formula	symmetry	case	functional	remark	result
beta-quartz GeO2	P6222	-	AM05	doubtful	hole effective mass m<sub>h</sub>* harmonically averaged over directions 3.528 m0
Ge3SiO8	P2	-	PBE	doubtful	hole effective mass m<sub>h</sub>* harmonically averaged over directions 0.914 m0
Zn<sub>2</sub>CdS<sub>3</sub>	No. 156	uniaxial strain ε = -1.2% along [1-100]	r2SCAN	-	hole effective mass m<sub>h</sub>* harmonically averaged over directions 0.579 m0; elastic strain energy 0.761 meV/atom; longitudinal stress in uniaxial tension (+) or compression (−) -0.888 GPa
Rb<sub>12</sub>IClBr<sub>10</sub>	No. 12	under 1.5 GPa	r2SCAN	doubtful	hole effective mass m<sub>h</sub>* harmonically averaged over directions 1.218 m0
Au<sub>2</sub>K<sub>2</sub>I<sub>3</sub>Br<sub>3</sub>	No. 42	-	PBE	-	hole effective mass m<sub>h</sub>* harmonically averaged over directions 0.178 m0
Hf<sub>2</sub>SrBaO<sub>6</sub>	No. 123	-	PBE	doubtful	hole effective mass m<sub>h</sub>* harmonically averaged over directions 1.235 m0
Zn2HfGeO6	R3	-	LDA	-	hole effective mass m<sub>h</sub>* harmonically averaged over directions 3.671 m0
Al<sub>2</sub>AsSb	No. 160	-	PBE	-	hole effective mass m<sub>h</sub>* harmonically averaged over directions 0.182 m0; Hill shear modulus 33.03 GPa; aggregate Young's modulus Y (VRH) 82.83 GPa; elastic constant C<sub>11</sub> 104.6 GPa; elastic constant C<sub>12</sub> 33.30 GPa